DFT results

[r2SCAN ΔSCF] amorphous In-Ga-Zn-O (In:Ga:Zn = 3:1:1), O atom (of those within 4 Å) whose 1s level changes most at an O vacancy (charge +2) (remark: not checked against measurements; a learned potential made the glass; without the cell's charged background, about 0.2 eV higher per unit of positive charge; some sites aren't minima in HSE06; some sites include a lasting rearrangement of the glass): mean O 1s core-level binding-energy shift over the 4 sites bonded to 4 In (relative to the O mean in the defect-free film) = 0.47 eV, O 1s ⟨ΔEb⟩ over the 5 sites with bonds to 1 In, 1 Ga and 1 Zn (zero at the mean O binding energy of the film without defects) = 0.18 eV
[HSE06 ΔSCF] bilayer of a-ZrO₂ on top of a-Al₂O₃, O atom (bonded to 3 Zr at 2.04 to 2.23 Å; 2.0 Å from the defect's centre; 1.0 Å into the amorphous ZrO2 from the interface) at an O vacancy (charge +2; 1.8 Å into the amorphous ZrO2 from the interface) in a stack (remark: atoms' shifts narrowly missed their lab check; one small model of the interface; includes a wider rearrangement of the stack): O 1s core-level shift relative to the same atom in the defect-free structure = 0.74 eV
[LAK ΔSCF on r2SCAN geometries] a-InGaO (In:Ga = 3:1), O atom (of a hydroxyl; neighbours In at 2.15 Å (which has 3 O), In at 2.20 Å (6 O); H at 1.028 Å; 1.03 Å from the defect) at interstitial H (charge -1; as a hydroxyl; nearest metals In at 2.6 Å, In at 2.6 Å, In at 2.9 Å, In at 3.2 Å and In at 3.5 Å) (remark: a learned potential made the glass; metals trap two of the electrons, and in HSE06 such forms are almost never as stable as charge +1; without the cell's charged background, about 0.2 eV higher per unit of positive charge): O 1s chemical shift in binding energy, referenced to the average of all O sites in the defect-free film = 0.67 eV
[PBEsol ΔSCF on r2SCAN+rVV10 geometries] hydroxylated hexagonal La2O3(0001), with 10.0 OH per nm², O atom (in C7H12NOZr; bonded to H and Zr; accepting 2 H bonds from O) of the adsorbed product of the step O-Zr(C5H5)(NMe2)2* + H2O → O-Zr(C5H5)(NMe2)(OH)* + HNMe2 (earlier: ZrCp(NMe2)3 binds at O-H and loses NMe2 as HNMe2), coverage 0.83 per nm² (remark: its lab check passed, but had no case like this; one of several forms of this termination; the surface is metastable, as it has a lower form; the substrate's O line converged slowly; the product may have lower forms; a little less sure, as it converged slowly): O 1s CLS relative to the substrate component = 2.28 eV